Calculated properties

HISS gives V_O + N near the interface of a-Al2O3 on a-InGaZnO4 (in the amorphous InGaZnO4, 2.5 Å away from interface 2) (remark: one site in one model; a nearby site is lower; a lower state of another sort isn't counted; a lower structure may be missing; includes a wider rearrangement of the stack; an unsure charge correction; not checked against measurements) a passivation reaction energy (negative if exothermic) exchanging atoms with N2 molecules (Fermi level at mid-gap of amorphous InGaZnO4) of 0.62 eV and a passivation reaction energy (negative if exothermic) from NH3, releasing 3/2 H2 (Fermi level at mid-gap of amorphous InGaZnO4) of 1.84 eV. r2SCAN meta-GGA gives V_O + N near the interface of a-HfO2 on a-In2O3 (in the amorphous HfO2, 1.0 Å away from interface 1) (remark: one site in one model; a lower structure may be missing; includes a wider rearrangement of the stack; not checked against measurements) a passivation reaction energy (negative if exothermic) exchanging atoms with N2 molecules (Fermi level at mid-gap of amorphous In2O3) of 1.26 eV and a passivation reaction energy (negative if exothermic) from NH3, releasing 3/2 H2 (Fermi level at mid-gap of amorphous In2O3) of 2.25 eV. HSE06 hybrid DFT predicts that V_O + N near the interface of a-Al2O3 on a-InGaZn4O7 (in the amorphous Al2O3, 0.2 Å away from interface 1) (remark: one site in one model; a nearby site is lower; a lower state of another sort isn't counted; a lower structure may be missing; includes a wider rearrangement of the stack; not checked against measurements) has a passivation reaction energy (negative if exothermic) exchanging atoms with N2 molecules (Fermi level at mid-gap of amorphous InGaZn4O7) of 2.69 eV and a passivation reaction energy (negative if exothermic) from NH3, releasing 3/2 H2 (Fermi level at mid-gap of amorphous InGaZn4O7) of 3.80 eV. HSE06 hybrid DFT predicts that an O vacancy with added N near the interface of amorphous Al2O3 on amorphous In3GaZn2O8 (0.4 Å into the amorphous In3GaZn2O8 from interface 1) (remark: one site in one model; a lower structure may be missing; not checked against measurements) has a passivation reaction energy (negative if exothermic) exchanging atoms with N2 molecules (Fermi level at mid-gap of amorphous In3GaZn2O8) of 4.86 eV and a passivation reaction energy (negative if exothermic) from NH3, releasing 3/2 H2 (Fermi level at mid-gap of amorphous In3GaZn2O8) of 5.97 eV. HSE06 hybrid DFT predicts that V_O + N near the interface of a-HfO2 on a-In3GaZn2O8 (in the amorphous In3GaZn2O8, 6.4 Å away from interface 1) (remark: one site in one model; a lower structure may be missing; includes a wider rearrangement of the stack; not checked against measurements) has a passivation reaction energy (negative if exothermic) exchanging atoms with N2 molecules (Fermi level at mid-gap of amorphous In3GaZn2O8) of 3.25 eV and a passivation reaction energy (negative if exothermic) from NH3, releasing 3/2 H2 (Fermi level at mid-gap of amorphous In3GaZn2O8) of 4.37 eV. HSE06 hybrid DFT gives V_O + N near the interface of a-SiO2 on a-InGaZnO4 (in the amorphous InGaZnO4, 0.8 Å away from interface 1) (remark: one site in one model; a lower structure may be missing; the passivant doesn't stay bonded at the defect; includes a wider rearrangement of the stack; an unsure charge correction; its depth differs with its charge; not checked against measurements) a passivation reaction energy (negative if exothermic) exchanging atoms with N2 molecules (Fermi level at mid-gap of amorphous InGaZnO4) of 0.49 eV and a passivation reaction energy (negative if exothermic) from NH3, releasing 3/2 H2 (Fermi level at mid-gap of amorphous InGaZnO4) of 1.61 eV. HSE06 hybrid DFT gives a near-interface O vacancy with N incorporated in an amorphous Al2O3/bixbyite In2O3(001) stack (in the amorphous Al2O3, 5.2 Å away from interface 1) (remark: one site in one model; a nearby site is lower; a lower state of another sort isn't counted; a lower structure may be missing; the passivant doesn't stay bonded at the defect; includes a wider rearrangement of the stack; not checked against measurements) a passivation reaction energy (negative if exothermic) exchanging atoms with N2 molecules (Fermi level at mid-gap of bixbyite In2O3) of -1.34 eV and a passivation reaction energy (negative if exothermic) from NH3, releasing 3/2 H2 (Fermi level at mid-gap of bixbyite In2O3) of -0.23 eV.